DFT results

| crystal | symmetry | case | theory | remark | result |
|---|---|---|---|---|---|
| La4Ti9Si4O30 | C2/m | (10-1) slab | r²SCAN | on (10−1), nearest to Si | r2SCAN CH4* dissociation barrier 1.05 eV; dissociative adsorption barrier of gas-phase CH4 (r2SCAN) 0.809 eV; E_TS for CH4 dissociation in r2SCAN 0.81 eV |
| Ba5In2Al3Sn | P-6m2 | (0001) slab | r²SCAN | on the Ba side of (0001), C next to Ba, H to Ba and In | r2SCAN CH4* dissociation barrier 1.49 eV; dissociative adsorption barrier of gas-phase CH4 (r2SCAN) 1.37 eV; energy of dissociatively adsorbed CH4 with adjacent fragments, using the r²SCAN functional 0.61 eV; E_TS for CH4 dissociation in r2SCAN 1.37 eV |
| Nb3Au | Pm-3n | (211) slab | r²SCAN | on (211), next to Nb | r2SCAN CH4* dissociation barrier 0.49 eV; dissociative adsorption barrier of gas-phase CH4 (r2SCAN) 0.165 eV; energy of dissociatively adsorbed CH4 with adjacent fragments, using the r²SCAN functional -0.93 eV; E_TS for CH4 dissociation in r2SCAN 0.16 eV |
| GaAl4Sb5 | Imm2 | (010) slab | r²SCAN | on (010), C next to Al, H to Al and Sb | r2SCAN CH4* dissociation barrier 1.53 eV; dissociative adsorption barrier of gas-phase CH4 (r2SCAN) 1.447 eV; energy of dissociatively adsorbed CH4 with adjacent fragments, using the r²SCAN functional 0.54 eV; E_TS for CH4 dissociation in r2SCAN 1.45 eV |
| B2 GdZn | - | (110) slab | r²SCAN | on (110), C next to Gd, H to Gd and Zn | r2SCAN CH4* dissociation barrier 1.03 eV; dissociative adsorption barrier of gas-phase CH4 (r2SCAN) 0.886 eV; E_TS for CH4 dissociation in r2SCAN 0.89 eV |
| Ca3Au2In3 | P-62m | (11-21) surface | r²SCAN | on the In side of (11−21), C next to Ca, H to Ca and In | r2SCAN CH4* dissociation barrier 1.47 eV; dissociative adsorption barrier of gas-phase CH4 (r2SCAN) 1.295 eV; energy of dissociatively adsorbed CH4 with adjacent fragments, using the r²SCAN functional 0.96 eV; E_TS for CH4 dissociation in r2SCAN 1.29 eV |
| rock-salt ZrC | Fm-3m | (100) slab | r²SCAN | on (100), C next to Zr, H to C and Zr | r2SCAN CH4* dissociation barrier 1.24 eV; dissociative adsorption barrier of gas-phase CH4 (r2SCAN) 1.129 eV; E_TS for CH4 dissociation in r2SCAN 1.13 eV |
| WC-type HfS | P-6m2 | (10-10) surface | r²SCAN | on the Hf side of (10−10), next to Hf | r2SCAN CH4* dissociation barrier 0.21 eV; energy of dissociatively adsorbed CH4 with adjacent fragments, using the r²SCAN functional -1.94 eV; E_TS for CH4 dissociation in r2SCAN -0.12 eV |
| InAsSe | Pnma | (001) slab | r²SCAN | on (001), C next to In, H to Se | r2SCAN CH4* dissociation barrier 2.77 eV; dissociative adsorption barrier of gas-phase CH4 (r2SCAN) 2.709 eV; energy of dissociatively adsorbed CH4 with adjacent fragments, using the r²SCAN functional 1.87 eV; E_TS for CH4 dissociation in r2SCAN 2.71 eV |
| Sc4Ge3 | I-43d | (100) slab | r²SCAN | on the second side of (100), C next to Sc, H to Ge and Sc | r2SCAN CH4* dissociation barrier 1.11 eV; dissociative adsorption barrier of gas-phase CH4 (r2SCAN) 0.695 eV; energy of dissociatively adsorbed CH4 with adjacent fragments, using the r²SCAN functional 0.07 eV; E_TS for CH4 dissociation in r2SCAN 0.69 eV |
| Ca3Al2Ge3 | Pnma | (100) slab | r²SCAN | on (100), C next to Ca, H to Ca and Ge | r2SCAN CH4* dissociation barrier 1.24 eV; dissociative adsorption barrier of gas-phase CH4 (r2SCAN) 1.061 eV; E_TS for CH4 dissociation in r2SCAN 1.06 eV |
| Er3CuGe3 | C2/m | (20-1) slab | r²SCAN | on (20−1), next to Er | r2SCAN CH4* dissociation barrier 1.25 eV; dissociative adsorption barrier of gas-phase CH4 (r2SCAN) 1.038 eV; energy of dissociatively adsorbed CH4 with adjacent fragments, using the r²SCAN functional -0.02 eV; E_TS for CH4 dissociation in r2SCAN 1.04 eV |
| CdAlSbTe | R3m | (11-20) slab | r²SCAN | on (11−20), C next to Al, H to Al and Sb | r2SCAN CH4* dissociation barrier 1.56 eV; dissociative adsorption barrier of gas-phase CH4 (r2SCAN) 1.468 eV; energy of dissociatively adsorbed CH4 with adjacent fragments, using the r²SCAN functional 0.44 eV; E_TS for CH4 dissociation in r2SCAN 1.47 eV |
| Dy2Rh2In | Immm | (112) slab | r²SCAN | on (112), C next to Dy, H to Dy and Rh | r2SCAN CH4* dissociation barrier 1.03 eV; dissociative adsorption barrier of gas-phase CH4 (r2SCAN) 0.783 eV; energy of dissociatively adsorbed CH4 with adjacent fragments, using the r²SCAN functional -0.17 eV; E_TS for CH4 dissociation in r2SCAN 0.78 eV |
| K6PtSb2 | R-3m | (0001) surface | r²SCAN | on (0001), C next to K, H to K and Sb | r2SCAN CH4* dissociation barrier 1.57 eV; dissociative adsorption barrier of gas-phase CH4 (r2SCAN) 1.488 eV; E_TS for CH4 dissociation in r2SCAN 1.49 eV |
| Dy3Cu2Ga3 | Cmcm | (010) surface | r²SCAN | on (010), C next to Dy, H to Cu and Dy | r2SCAN CH4* dissociation barrier 0.97 eV; dissociative adsorption barrier of gas-phase CH4 (r2SCAN) 0.758 eV; energy of dissociatively adsorbed CH4 with adjacent fragments, using the r²SCAN functional 0.23 eV; E_TS for CH4 dissociation in r2SCAN 0.76 eV |
| CaTi2N3 | Immm | (010) slab | r²SCAN | on (010), C next to Ca, H to Ca and N | r2SCAN CH4* dissociation barrier 1.09 eV; dissociative adsorption barrier of gas-phase CH4 (r2SCAN) 0.935 eV; E_TS for CH4 dissociation in r2SCAN 0.93 eV |
| Yb2Zn17 | R-3m | (0001) slab | r²SCAN | on the YbZn3 side of (0001), C next to Yb, H to Yb and Zn | r2SCAN CH4* dissociation barrier 1.50 eV; dissociative adsorption barrier of gas-phase CH4 (r2SCAN) 1.298 eV; E_TS for CH4 dissociation in r2SCAN 1.30 eV |
| B2 TiCo | - | (110) slab | r²SCAN | on (110), C next to Ti, H to Co and Ti | r2SCAN CH4* dissociation barrier 0.69 eV; dissociative adsorption barrier of gas-phase CH4 (r2SCAN) 0.554 eV; E_TS for CH4 dissociation in r2SCAN 0.55 eV |
| MoCr2MnAl2 | P4mm | (001) slab | r²SCAN | on the Cr side of (001), next to Cr | r2SCAN CH4* dissociation barrier 0.97 eV; dissociative adsorption barrier of gas-phase CH4 (r2SCAN) 0.91 eV; energy of dissociatively adsorbed CH4 with adjacent fragments, using the r²SCAN functional 0.04 eV; E_TS for CH4 dissociation in r2SCAN 0.91 eV |
| AgZn2GaSe4 | I-42m | (102) surface | r²SCAN | on (102), C next to Ga, H to Se | r2SCAN CH4* dissociation barrier 1.76 eV; dissociative adsorption barrier of gas-phase CH4 (r2SCAN) 1.663 eV; energy of dissociatively adsorbed CH4 with adjacent fragments, using the r²SCAN functional 0.49 eV; E_TS for CH4 dissociation in r2SCAN 1.66 eV |
| SrCu11 | I41/amd | (100) slab | r²SCAN | on the Cu side of (100), next to Cu | r2SCAN CH4* dissociation barrier 1.22 eV; dissociative adsorption barrier of gas-phase CH4 (r2SCAN) 1.121 eV; energy of dissociatively adsorbed CH4 with adjacent fragments, using the r²SCAN functional 0.58 eV; E_TS for CH4 dissociation in r2SCAN 1.12 eV |
| La3ZnSi3 | Imm2 | (001) surface | r²SCAN | on the first side of (001), C next to La, H to La and Si | r2SCAN CH4* dissociation barrier 0.92 eV; dissociative adsorption barrier of gas-phase CH4 (r2SCAN) 0.815 eV; energy of dissociatively adsorbed CH4 with adjacent fragments, using the r²SCAN functional 0.13 eV; E_TS for CH4 dissociation in r2SCAN 0.81 eV |
| Nb3Mo3Al2 | R32 | (10-11) slab | r²SCAN | on (10−11), next to Nb | r2SCAN CH4* dissociation barrier 0.51 eV; dissociative adsorption barrier of gas-phase CH4 (r2SCAN) 0.224 eV; E_TS for CH4 dissociation in r2SCAN 0.22 eV |
| CsCl-type FeRh | - | (110) slab | r²SCAN | on (110), next to Rh | r2SCAN CH4* dissociation barrier 0.98 eV; dissociative adsorption barrier of gas-phase CH4 (r2SCAN) 0.929 eV; E_TS for CH4 dissociation in r2SCAN 0.93 eV |
| K7Al2Sb5 | P21/m | (100) slab | r²SCAN | on (100), C next to K, H to K and Sb | r2SCAN CH4* dissociation barrier 1.43 eV; dissociative adsorption barrier of gas-phase CH4 (r2SCAN) 1.314 eV; energy of dissociatively adsorbed CH4 with adjacent fragments, using the r²SCAN functional 1.12 eV; E_TS for CH4 dissociation in r2SCAN 1.31 eV |
| SrIr2Si2 | I4/mmm | (001) surface | r²SCAN | on (001), C next to Sr, H to Si and Sr | r2SCAN CH4* dissociation barrier 1.30 eV; dissociative adsorption barrier of gas-phase CH4 (r2SCAN) 1.166 eV; E_TS for CH4 dissociation in r2SCAN 1.17 eV |
| Sr2AlO4 | I4/mmm | (001) slab | r²SCAN | on (001), nearest to O | r2SCAN CH4* dissociation barrier 0.50 eV; dissociative adsorption barrier of gas-phase CH4 (r2SCAN) 0.378 eV; E_TS for CH4 dissociation in r2SCAN 0.38 eV |